{"compound": "CeTiS2", "space_group": "P-3m1", "method": "GGA-PBE", "G [GPa]": 57, "tensile modulus [GPa]": 141}